According to WC, the L10 FePt (110) surface (P4/mmm) (9.5-Å-thick slab) has a density of states within about 0.2 eV of the Fermi level of 0.881 states/eV per atom, a spin polarisation near the Fermi level of -48.64 % and a largest spin moment on one atom of 3.085 μB.
According to WC+SOC, Ag (R-3m) has a density of states within about 0.2 eV of the Fermi level of 0.277 states/eV per atom and a mean Fermi velocity of 13.17 10⁵ m/s.
At the DFT-LDA level, Hf<sub>2</sub>S<sub>2</sub>SeTe (Pm) shows a density of states within about 0.2 eV of the Fermi level of 0.106 states/eV per atom.
According to DFT (PBE), the D019 Ni<sub>3</sub>Sn (0001) surface (4.2-Å-thick slab) has a density of states within about 0.2 eV of the Fermi level of 1.404 states/eV per atom.
At the r2SCAN meta-GGA level, the Fe<sub>2</sub>O<sub>3</sub> (0001) surface (R-3c) (4.4-Å-thick slab) shows a density of states within about 0.2 eV of the Fermi level of 0.471 states/eV per atom, a spin polarisation near the Fermi level of -98.20 % and a largest spin moment on one atom of 3.237 μB.
According to DFT (PBEsol), Hf<sub>2</sub>TiC<sub>3</sub> (P-3m1) has a density of states within about 0.2 eV of the Fermi level of 0.146 states/eV per atom, a shear modulus (Hill average) of 183.5 GPa, a Young's modulus (Hill average) of 441.8 GPa, an elastic constant C11 of 488.1 GPa, an elastic constant C12 of 122.9 GPa and an elastic constant C13 of 135.5 GPa.
At the DFT-LDA level, the TiNbO<sub>4</sub> (100) surface (Cmmm) (13.1-Å-thick slab) shows a density of states within about 0.2 eV of the Fermi level of 0.501 states/eV per atom.
At the r2SCAN meta-GGA level, the CoCu<sub>2</sub> (001) surface (I4/mmm) (22.0-Å-thick slab) shows a density of states within about 0.2 eV of the Fermi level of 0.659 states/eV per atom, a spin polarisation near the Fermi level of -57.50 % and a largest spin moment on one atom of 1.851 μB.
According to DFT (PBEsol), the (101) surface of Th2Cu (I4/mcm) (8.9 Å film) has a density of states within about 0.2 eV of the Fermi level of 1.359 states/eV per atom.
At the DFT (PBE) level, the ε-Cu<sub>3</sub>Sb (100) surface (Pmmn) (8.6-Å-thick slab) shows a density of states within about 0.2 eV of the Fermi level of 0.262 states/eV per atom.
At the PBEsol+D3(BJ) level, the Au<sub>3</sub>Cd<sub>2</sub> (001) surface (C2/m) (4.7-Å-thick slab) (remark: doubtful) shows a density of states within about 0.2 eV of the Fermi level of 0.267 states/eV per atom.
At the rev-vdW-DF2 level, PtSSe (P21/m) shows a density of states within about 0.2 eV of the Fermi level of 0.170 states/eV per atom.